According to LAK ΔSCF on r2SCAN geometries, a Ga atom (with a share of the trapped electrons; neighbours O at 1.90, 1.91 and 2.06 Å; nearest metal Zn at 2.42 Å; 3.3 Å from the defect) at interstitial H (charge -1; as a hydroxyl; nearest metals Ga at 2.5 Å, Ga at 2.7 Å, In at 2.7 Å, Ga at 3.3 Å and Zn at 3.3 Å) in low-density a-InGaZnO4 (ρ = 5.24 g/cm³) (remark: not checked against measurements; a learned potential made the glass; metals trap two of the electrons, and in HSE06 such forms are almost never as stable as charge +1; includes a lasting rearrangement of the glass; without the cell's charged background, about 0.2 eV higher per unit of positive charge) has a core-level Ga 2p binding-energy shift (relative to its element's mean in the defect-free film) of -0.32 eV.
At the HSE06 ΔSCF on r2SCAN geometries level, a Ga atom (neighbours O at 1.76, 1.85 and 1.90 Å; H at 1.56 Å; nearest metal Ga at 3.10 Å; 1.56 Å from the defect) at an O vacancy holding two H (charge +2; as one H on metal and a hydroxyl; the missing O was bonded to 4 Ga; nearest metals Ga at 1.8 Å, Ga at 2.1 Å, Ga at 2.2 Å, Ga at 2.4 Å and Ga at 3.3 Å) in Ga2O3 with an amorphous structure (remark: not checked against measurements; a learned potential made the glass; without the cell's charged background, about 0.2 eV higher per unit of positive charge) shows a core-level Ga 2p binding-energy shift (relative to its element's mean in the defect-free film) of -0.02 eV.